Computed values

| crystal | space group | case | functional | remark | result |
|---|---|---|---|---|---|
| the reaction Rh(acac)(cod)* → Rh(cod)* + acac* on Rh(111) precovered with 15.9 Zn per nm² | - | 1.57 nm² cell, acac: acetylacetonate, cod: 1,5-cyclooctadiene | RPBE//rev-vdW-DF2 | - | E_TS − E(gas-phase reactant) 1.62 eV |
| LaF3(0001) | - | ligand transfer F* + AlCl(CH3)2 → CH3* + AlFCl(CH3), which hands CH3 to a top La atom (originally bonded to 9 F; already with 2 CH3 in place of as many F), 1.33 nm² cell | HSE06-D3(BJ)//r²SCAN+rVV10 | r2SCAN+rVV10 missed its lab check on barriers; a higher saddle may lie on the way | activation barrier relative to the adsorbed state 2.12 eV; transition state energy with respect to the separated reactants 0.18 eV; activation energy of the reverse reaction, measured from the adsorbed products 1.30 eV |
| cubic Mo | Im-3m | Ni-C pair (Ni on Mo's site and interstitial C), supercell with 108 lattice sites | r2SCAN meta-GGA | not checked against measurements; the interaction reaches far, so further shells and periodic images may matter; only an order of magnitude, with no vibrational entropy | log10 of the equilibrium association constant K = [XY]/([X][Y]) in dilute solution at 100 °C (pair and free-solute concentrations per host atom) 16.0; log10 of the equilibrium association constant K = [XY]/([X][Y]) in dilute solution at 400 °C (pair and free-solute concentrations per host atom) 9.0 |
| ordered Hf0.5Zr0.5O2 | Pc | substitutional Ta on the Hf site (TaHf), polar orthorhombic phase, Hf and Zr in alternate (001) planes, charge 0, spin 1/2, about C1 symmetry, nucleus: O with 1 Hf at 2.12 Å, 2 Zr at 2.15 to 2.24 Å and 1 Ta at 2.23 Å, 2.23 Å from the atom with the most spin | r²SCAN on HSE06 geometries | in a test radical the isotropic part was over 25% off the all-electron value | ¹⁷O isotropic hyperfine coupling constant -2.92 MHz; uniaxial hyperfine constant b of the oxygen-17 nucleus (A∥ = a + 2b) -3.13 MHz |